First-principles data

We ran GGA-PBEsol on the hafnium nitride Hf3N (No. 167) and found that its second-order elastic constant C33 is 265.8 GPa, its second-order elastic constant C44 is 95.73 GPa, its Poisson's ratio (Hill) is 0.272, its polycrystalline longitudinal sound velocity is 4.516 km/s, its transverse elastic wave velocity in the polycrystal is 2.527 km/s and its Debye temperature (elastic) is 326.2 K.
When the hafnium titanium carbide Hf3Ti4C7 (No. 166) is calculated with GGA-PBEsol, the second-order elastic constant C33 is 473.8 GPa, the second-order elastic constant C44 is 193.5 GPa and the Poisson's ratio (Hill) is 0.212.
We ran GGA-PBEsol on the titanium indium nitride Ti6In2N (No. 123) and found that its second-order elastic constant C33 is 165.7 GPa, its second-order elastic constant C44 is 83.40 GPa and its Poisson's ratio (Hill) is 0.316.
We ran GGA-PBEsol on the vanadium molybdenum silicide VMoSi (No. 189) and found that its second-order elastic constant C33 is 319.1 GPa, its second-order elastic constant C44 is 131.8 GPa, its Poisson's ratio (Hill) is 0.305, its polycrystalline longitudinal sound velocity is 7.178 km/s, its transverse elastic wave velocity in the polycrystal is 3.802 km/s and its Debye temperature (elastic) is 531.5 K.
When La2Cu2Ga intermetallic (No. 127) is calculated with GGA-PBEsol, the second-order elastic constant C33 is 95.99 GPa, the second-order elastic constant C44 is 32.52 GPa, the Poisson's ratio (Hill) is 0.359, the polycrystalline longitudinal sound velocity is 3.595 km/s, the transverse elastic wave velocity in the polycrystal is 1.685 km/s and the Debye temperature (elastic) is 201.7 K.
We ran GGA-PBEsol on the sodium lithium telluride NaLiTe (No. 129) and found that its second-order elastic constant C33 is 41.80 GPa, its second-order elastic constant C44 is 14.52 GPa, its Poisson's ratio (Hill) is 0.249, its polycrystalline longitudinal sound velocity is 3.547 km/s, its transverse elastic wave velocity in the polycrystal is 2.050 km/s and its Debye temperature (elastic) is 233.6 K.
When Y2Sc4Sn3O2 (I4/mmm) is calculated with GGA-PBEsol, the second-order elastic constant C33 is 162.6 GPa, the second-order elastic constant C44 is 45.08 GPa, the Poisson's ratio (Hill) is 0.246, the polycrystalline longitudinal sound velocity is 5.447 km/s, the transverse elastic wave velocity in the polycrystal is 3.159 km/s and the Debye temperature (elastic) is 381.4 K.
When MgIr2O6 (P42/mnm) is calculated with GGA-PBEsol, the second-order elastic constant C33 is 438.6 GPa, the second-order elastic constant C44 is 96.66 GPa and the Poisson's ratio (Hill) is 0.323.
When Nb4GeC2Sb (No. 187) is calculated with GGA-PBEsol, the second-order elastic constant C33 is 279.8 GPa, the second-order elastic constant C44 is 133.9 GPa, the Poisson's ratio (Hill) is 0.295, the polycrystalline longitudinal sound velocity is 6.199 km/s, the transverse elastic wave velocity in the polycrystal is 3.341 km/s and the Debye temperature (elastic) is 452.2 K.
We ran GGA-PBEsol on NiRhYB2C (No. 119) and found that its second-order elastic constant C33 is 345.2 GPa, its second-order elastic constant C44 is 57.04 GPa, its Poisson's ratio (Hill) is 0.326, its polycrystalline longitudinal sound velocity is 6.836 km/s, its transverse elastic wave velocity in the polycrystal is 3.471 km/s and its Debye temperature (elastic) is 516.6 K.
We ran r²SCAN on VSc2AsO8 (No. 119) and found that its second-order elastic constant C33 is 344.9 GPa, its second-order elastic constant C44 is 57.88 GPa, its Poisson's ratio (Hill) is 0.323, its polycrystalline longitudinal sound velocity is 7.859 km/s, its transverse elastic wave velocity in the polycrystal is 4.020 km/s and its Debye temperature (elastic) is 590.2 K.
We ran GGA-PBEsol on Ca2Pd2Bi intermetallic (No. 127) and found that its second-order elastic constant C33 is 74.03 GPa, its second-order elastic constant C44 is 34.37 GPa, its Poisson's ratio (Hill) is 0.329, its polycrystalline longitudinal sound velocity is 3.613 km/s, its transverse elastic wave velocity in the polycrystal is 1.825 km/s and its Debye temperature (elastic) is 216.3 K.
Measurements on HfO2 (phase not stated) find a Poisson's ratio of 0.2. When rutile HfO2 (P42/mnm) is calculated with HSE (remark: doubtful: two programs disagree under PBEsol), the second-order elastic constant C33 is 493.4 GPa and the Poisson's ratio (Hill) is 0.291.
We ran GGA-PBEsol on HfAsP (No. 129) and found that its second-order elastic constant C33 is 274.7 GPa, its second-order elastic constant C44 is 37.06 GPa, its Poisson's ratio (Hill) is 0.303, its polycrystalline longitudinal sound velocity is 4.785 km/s, its transverse elastic wave velocity in the polycrystal is 2.543 km/s and its Debye temperature (elastic) is 329.3 K.
When Y3Zn2Ga (P4/mmm) is calculated with GGA-PBEsol, the second-order elastic constant C33 is 100.6 GPa, the second-order elastic constant C44 is 55.97 GPa, the Poisson's ratio (Hill) is 0.264, the polycrystalline longitudinal sound velocity is 4.519 km/s, the transverse elastic wave velocity in the polycrystal is 2.558 km/s and the Debye temperature (elastic) is 302.8 K.
We ran GGA-PBEsol on Ba3Sc2ZrO9 (P-3m1) and found that its second-order elastic constant C33 is 214.9 GPa, its second-order elastic constant C44 is 82.95 GPa and its Poisson's ratio (Hill) is 0.276.
We ran GGA-PBEsol on Al2B2P3As (No. 156) and found that its second-order elastic constant C33 is 292.9 GPa, its second-order elastic constant C44 is 39.05 GPa, its Poisson's ratio (Hill) is 0.275, its Vickers hardness predicted by an empirical model is 8.133 GPa, its polycrystalline longitudinal sound velocity is 7.462 km/s and its transverse elastic wave velocity in the polycrystal is 4.157 km/s.
When YPd2Zn4 intermetallic (No. 136) is calculated with GGA-PBEsol, the second-order elastic constant C33 is 181.5 GPa, the second-order elastic constant C44 is 24.69 GPa, the Poisson's ratio (Hill) is 0.379, the polycrystalline longitudinal sound velocity is 4.333 km/s, the transverse elastic wave velocity in the polycrystal is 1.912 km/s and the Debye temperature (elastic) is 253.6 K.
When Nb8Sn intermetallic (No. 139) is calculated with GGA-PBEsol, the second-order elastic constant C33 is 246.0 GPa, the second-order elastic constant C44 is 51.06 GPa, the Poisson's ratio (Hill) is 0.395, the polycrystalline longitudinal sound velocity is 5.030 km/s, the transverse elastic wave velocity in the polycrystal is 2.099 km/s and the Debye temperature (elastic) is 270.0 K.
When the strontium calcium copper arsenide SrCaCu2As2 (No. 164) is calculated with GGA-PBEsol, the second-order elastic constant C33 is 84.91 GPa, the second-order elastic constant C44 is 39.74 GPa, the Poisson's ratio (Hill) is 0.221, the polycrystalline longitudinal sound velocity is 4.870 km/s, the transverse elastic wave velocity in the polycrystal is 2.915 km/s and the Debye temperature (elastic) is 351.3 K.
We ran GGA-PBEsol on Ba4Mg5Y intermetallic (No. 123) and found that its second-order elastic constant C33 is 30.14 GPa, its second-order elastic constant C44 is 21.55 GPa and its Poisson's ratio (Hill) is 0.250.
When the hafnium molybdenum antimonide HfMoSb (No. 139) is calculated with HSE, the second-order elastic constant C33 is 241.7 GPa, the second-order elastic constant C44 is 27.26 GPa and the Poisson's ratio (Hill) is 0.306.
We ran GGA-PBEsol on Ta2Nb4MoC7 (R-3m) and found that its second-order elastic constant C33 is 563.3 GPa, its second-order elastic constant C44 is 258.8 GPa and its Poisson's ratio (Hill) is 0.235.
When the lanthanum ruthenium antimonide LaRu2Sb2 (No. 139) is calculated with GGA-PBEsol, the second-order elastic constant C33 is 179.1 GPa, the second-order elastic constant C44 is 54.10 GPa, the Poisson's ratio (Hill) is 0.305, the polycrystalline longitudinal sound velocity is 4.649 km/s, the transverse elastic wave velocity in the polycrystal is 2.464 km/s and the Debye temperature (elastic) is 295.2 K.